formula & system & method & remark & result \\
\hline
dehydrated a-SiO$_2$ (strained, exposed Si sites, 1.4 free OH nm⁻²) & C atom (bonded to 3 H and C; one of 4 alike) of intact adsorbed Hf(NEtMe)4, adsorbate coverage of 0.69 per nm² & PBEsol ΔSCF on r²SCAN+rVV10 geometries & not checked against measurements; one small patch, and a learned potential made the glass; the surface is metastable, as it has a lower form; at best metastable, as a reacted form is lower & ΔBE(C 1s) vs. C bonded to 3 H and 1 C in Hf(NEtMe)4(g) 0.06 eV \\
hydroxylated m-HfO$_2$($\bar{1}$11) slab with 2.3 singly coordinated and 2.3 bridge-bonded OH groups per nm² of surface & C atom (in C9H23HfN3; bonded to 3 H and C; one of 3 alike) of the adsorbed product of the step O-Hf(NEtMe)3* + O → O-Hf(NEtMe)2(NMeCHMe)* + OH (earlier: Hf(NEtMe)4 binds at O-H and loses NEtMe as HNEtMe), adsorbate coverage of 0.76 per nm² & r²SCAN ΔSCF on r²SCAN+rVV10 geometries & not checked against measurements; the product may have lower forms & ΔBE(C 1s) vs. C bonded to 3 H and 1 C in Hf(NEtMe)4(g) -0.34 eV; ΔE$_i$ of the C 1s level w.r.t. C bonded to 3 H and C in gaseous Hf(NEtMe)4 0.81 eV; screening contribution to the C 1s CLS relative to gas-phase TEMAHf (C bonded to 3 H and C) -1.15 eV \\